First-principles data

compound & symmetry & method & remark & result \\
\hline
NpLa$_2$Rb$_3$Te$_6$ & C2/m & r2SCAN+rVV10 & - & magnitude of m$_s$(Np) with SOC 3.71 μ_B; net spin moment with SOC 3.88 μB per formula unit \\
Re$_4$YSi$_2$ & P4$_2$/mnm & r2SCAN meta-GGA & - & L* value 75; CIELAB a* 0.00; b* value -5; metric chroma C*$_{ab}$ 5 \\
MnNiCuGa & F-43m & r2SCAN meta-GGA & - & mean Bader basin volume V$_{Bader}$ of Mn 11.2 Å³; mean Bader basin volume V$_{Bader}$ of Ni 12.6 Å³; mean Bader basin volume V$_{Bader}$ of Cu 12.2 Å³; mean Bader basin volume V$_{Bader}$ of Ga 13.5 Å³ \\
SnCu$_2$Hf$_2$ & P4/mbm & r2SCAN meta-GGA & - & L* value 76; CIELAB a* 3; b* value 1; metric chroma C*$_{ab}$ 3 \\
UMg$_2$Na$_3$Te$_6$ & C2/m & r2SCAN+rVV10 & - & volume 29 Å3/atom \\
TaTi$_3$Hf & P$\bar{1}$ & r2SCAN meta-GGA & - & volume 19 Å3/atom \\
K3BiOs2O9 & P-3m1 & r2SCAN meta-GGA & - & mean Bader charge on potassium atoms 0.85 e; mean Bader charge on bismuth atoms 2.09 e; mean Bader charge on osmium atoms 2.54 e; mean Bader charge on oxygen atoms -1.08 e \\
Al$_2$Cu$_2$TeSe$_3$ & C2 & r2SCAN meta-GGA & - & size of the Al NMR quadrupolar coupling C$_Q$ 0.561 MHz; highest pure quadrupole resonance frequency of aluminum 0.151 MHz; electric field gradient V$_{zz}$ at Te -18.4 ×10²¹ V/m²; EFG asymmetry (Te) 0.82 \\
La3NiIr & C2/m & r2SCAN meta-GGA & - & reflectance at 450 nm 45 %; reflectance at 550 nm 51 %; reflectance at 633 nm 50 %; reflectance at 650 nm 50 % \\
C$_{16}$H$_{20}$CoN$_{14}$ & P$\bar{1}$ & r2SCAN+rVV10 & - & electric field gradient V$_{zz}$ at Co 16.7 ×10²¹ V/m²; EFG asymmetry (Co) 0.60; size of the Co NMR quadrupolar coupling C$_Q$ 169 MHz; highest pure quadrupole resonance frequency of cobalt 34.9 MHz \\
Pb$_2$HF$_{10}$P & P$\bar{1}$ & r2SCAN+rVV10 & - & mean Bader charge on lead atoms 1.66 e; mean Bader charge on phosphorus atoms 4.00 e; mean Bader charge on hydrogen atoms 0.74 e; mean Bader charge on fluorine atoms -0.80 e \\
Sr2YBiO6 & Fm-3m & r2SCAN + SOC & - & SOC-induced valence-band spin splitting 0.00 meV; valence-band spin-splitting coefficient α 0.00 eV Å; CB spin splitting 0.00 meV; conduction-band spin-splitting constant α 0.00 eV Å \\
Au$_4$Mn & C2/m & r2SCAN meta-GGA & - & shortest Au–Au distance 2.79 Å; d$_{NN}$(Mn–Au) 2.81 Å \\
Ba$_4$Ag$_2$Mn$_2$O$_{17}$As$_4$ & P1 & HSE06 hybrid DFT & - & largest unsigned sphere-projected magnetic moment among manganese sites 3.31 μ_B \\
Cd2Ge3O8 & C2/m & r2SCAN meta-GGA & - & Cd 4d electron count per atom (filled states) 9.9; Cd 4d-band center vs. VBM (occupied states) -6.13 eV; Ge 4s electron count per atom (filled states) 0.6; Ge 4s-band center vs. VBM (occupied states) -7.54 eV; Ge 4p electron count per atom (filled states) 0.9; Ge 4p-band center vs. VBM (occupied states) -4.44 eV \\
Na2MgGaF7 & Imma & HSE06 hybrid DFT & - & theoretical minimum direct band gap 8.49 eV; theoretical SOC-corrected band gap 8.33 eV \\
LaY5Al3 & P-62m & r2SCAN meta-GGA & - & saturation magnetisation μ_0M_s 0.090 T; electron spin polarisation at ε$_F$ 17 % \\
Al$_2$Ir$_2$Mn$_2$VTa & P$\bar{4}$m2 & r2SCAN meta-GGA & - & L* value 81; CIELAB a* 2; b* value -1; metric chroma C*$_{ab}$ 2 \\
Zr$_4$CS$_5$ & C2/m & r2SCAN meta-GGA & metallic, and in good metals electrons carry most of the heat & Pugh's ratio B/G 1.43; P-wave velocity V$_P$ 5.86 km s⁻¹; shear wave velocity 3.53 km s⁻¹; mean sound velocity v$_m$ 3.90 km s⁻¹; Debye temperature θ$_D$ 431 K; minimum lattice thermal conductivity 0.99 W/m·K \\
InAu$_2$Sr$_2$ & C2/c & r2SCAN meta-GGA & - & maximum ρλ over the transport axes 23.9 ×10⁻¹⁶ Ω m² \\
GaRh$_2$Mg & Fm$\bar{3}$m & r2SCAN meta-GGA & - & d$_{NN}$(Mg–Rh) 2.62 Å; d$_{NN}$(Rh–Ga) 2.62 Å \\
Ni$_3$CoLa$_2$Si$_4$ & P$\bar{4}$m2 & r2SCAN meta-GGA & - & bulk modulus B$_0$ 122 GPa \\
TlK$_3$F$_4$ & I4/mmm & r2SCAN meta-GGA & - & m$_e$* (∥ ab) 0.70 m_e; electron effective mass along c 2.7 m_e \\
Fe$_3$VNb$_2$ & R$\bar{3}$m & r2SCAN meta-GGA & - & electric field gradient V$_{zz}$ at Nb -0.35 ×10²¹ V/m²; EFG asymmetry (Nb) 0.00; size of the Nb NMR quadrupolar coupling C$_Q$ 2.71 MHz; highest pure quadrupole resonance frequency of niobium 0.451 MHz; electric field gradient V$_{zz}$ at V -1.61 ×10²¹ V/m²; EFG asymmetry (V) 0.00 \\